Computed values

A (112̄0)-oriented surface of AlCo (space group No. 187) (6.8 Å film) was studied in MEAM (force field), where its surface energy equals 2.0 J/m2.

Within PBE, a (100)-oriented surface of CNbTaTe (space group No. 44) (9.6 Å film) is found to have a surface energy of 0.8 J/m2.

A (101̄0)-oriented surface of C14 Laves phase Re₂Zr (4.6 Å film) was studied in PET-MAD-S 1.6 (machine-learned potential), where its surface energy equals 3.0 J/m2.

A (112̄0)-oriented surface of AsGaInN (space group No. 156) (3.7 Å film) was studied in r2SCAN, where its surface energy equals 0.5 J/m2.

Within rev-vdW-DF2, a (112̄0)-oriented surface of B4 MgO (9.9 Å film) (remark: doubtful: it includes the strain energy of another functional's geometry) is found to have a surface energy of 1.5 J/m2. Measurements on MgO (Fm-3m) find a mean surface energy of 1.15 J/m² (surface enthalpy, heat of solution).

Within rigid-ion Morse (force field), a (010)-oriented surface of GeO₄Si (space group No. 65) (12.3 Å film) is found to have a surface energy of 1.9 J/m2.

Within PET-OMat-S (machine-learned potential), a (112̄0)-oriented surface of GaInP₂ (space group No. 156) (8.1 Å film) is found to have a surface energy of 0.5 J/m2.

Within PET-OMAD-S (machine-learned potential), a (010)-oriented surface of CSi₂ (space group No. 12) (9.7 Å film) is found to have a surface energy of 1.4 J/m2.

A (110)-oriented surface of hafnon (HfO₄Si) (7.0 Å film) was studied in revPBE (remark: doubtful: it includes the strain energy of another functional's geometry), where its surface energy equals 1.1 J/m2.

Within PBE+D3(BJ), a (010)-oriented surface of Al₃BP₄ (space group No. 8) (7.4 Å film) (remark: doubtful: it includes the strain energy of another functional's geometry) is found to have a surface energy of 1.0 J/m2.

A (110)-oriented surface of cubic SZn (3.8 Å film) was studied in WC (remark: doubtful: it includes the strain energy of another functional's geometry), where its surface energy equals 0.4 J/m2.

A (0001)-oriented surface of α-Ti (13.9 Å film) was studied in PBEsol (remark: doubtful: it includes the strain energy of another functional's geometry), where its surface energy equals 2.3 J/m2. When Ti (P63/mmc) is measured, the mean surface energy is 1.7 J/m².